DFT results

formula & symmetry & method & remark & result \\
\hline
Y2Ag5Al5 & Pmmm & r2SCAN & - & states at the Fermi level per eV per atom of its element (Y 4d) 0.62; states at the Fermi level per eV per atom of its element (Ag 4d) 0.047; states at the Fermi level per eV per atom of its element (Al 3p) 0.26 \\
monoclinic Co₂Ni₆Ir & C2/m, monoclinic & r2SCAN & - & sizes of spin moments (with spin-orbit coupling, Co) 2.01 μB; sizes of spin moments (with spin-orbit coupling, Ni) 0.82 μB; sizes of spin moments (with spin-orbit coupling, Ir) 0.79 μB; net spin moment (with spin-orbit coupling) 9.09 μB per formula unit \\
rhombohedral LaSc₂MgPd₄ & R3̄m, rhombohedral & r2SCAN & - & absorption of a small sphere in water (400 to 700 nm) 26 μm²/μm³; absorption of a small sphere in water (700 to 1350 nm) 4.2 μm²/μm³ \\
orthorhombic Fr₄BrCl₃ & Cmmm, orthorhombic & r²SCAN+rVV10 & - & electron density of states mass 0.35 m_e; effective density of conduction states at 300 K 5.3e+18 per cm³; distance to the next conduction band 0.82 eV; hole mass 2.7 m_e; hole density of states mass 8.9 m_e; effective density of valence states at 300 K 6.6e+20 per cm³ \\
ZrNF & P21/c & HSE06 & - & computed least direct gap 3.76 eV; computed band gap with spin-orbit coupling 3.29 eV \\
tetragonal LaNiSi & I4₁md, tetragonal & r2SCAN & - & formation energy -0.73 eV/atom \\
tetragonal Ti₂Ag₅ & I4/mmm, tetragonal & r2SCAN & metallic, and in good metals electrons carry most of the heat & bulk over shear modulus 2.84; longitudinal sound speed 4.30 km/s; transverse sound speed 2.10 km/s; mean sound speed 2.36 km/s; Debye temperature 273 K; minimum lattice thermal conductivity 0.71 W/(m K) \\
LaAu4Ge2 & Cmmm & r2SCAN & - & mean Bader charge (La) 1.67 e; mean Bader charge (Au) -0.45 e; mean Bader charge (Ge) 0.06 e \\
orthorhombic YAg₅S₄ & Immm, orthorhombic & r²SCAN shifted to the HSE06 gap & - & computed onset above band gap 0.25 eV; onset of direct absorption at 10 per μm 2.66 eV; direct absorption at 589 nm 6.4 per μm; efficiency of an ideal solar cell 0.5 μm thick by direct absorption 23.9 % \\
rhombohedral Na₃Ag₃CdCl₈ & R3̄m, rhombohedral & r2SCAN & - & nearest neighbours (Cd–Cl) 2.65 Å; nearest neighbours (Ag–Cl) 2.78 Å; nearest neighbours (Na–Cl) 2.79 Å \\
PdPt2Ag & R-3m & r2SCAN & - & shear modulus 63.2 GPa; Young's modulus 172 GPa; Poisson ratio 0.36; density 16.1 g/cm³; hydrostatic bulk modulus 201 GPa; universal anisotropy index 1.4 \\
rhombohedral V₂PTe₂ & R3̄m, rhombohedral & r²SCAN+rVV10 & - & mean Bader charge (V) 1.18 e; mean Bader charge (P) -1.40 e; mean Bader charge (Te) -0.48 e \\
tetragonal ZnGa₃Sb₄ & I4̄2m, tetragonal & r²SCAN+rVV10 & - & colour CIELAB (L*) 66; colour CIELAB (a*) 0.00; colour CIELAB (b*) -2; colour CIELAB (C*) 2 \\
orthorhombic Sr₃Cu₂Ga₉ & Immm, orthorhombic & r2SCAN & - & permittivity at 633 nm (ε1) -4.6; permittivity at 633 nm (ε2) 24 \\
orthorhombic Zr₄TiZn & Cmmm, orthorhombic & r2SCAN & - & interband ε2 (0.5 eV) 52; interband ε2 (0.75 eV) 49; interband ε2 (1 eV) 43; interband ε2 (1.25 eV) 38; interband ε2 (1.5 eV) 34; interband ε2 (2 eV) 26 \\
C6H12Cl2GeSe2 & Cmc21 & r²SCAN+rVV10 & - & energy above hull 98 meV/atom; cohesive energy 3.97 eV/atom; density 2.35 g/cm³ \\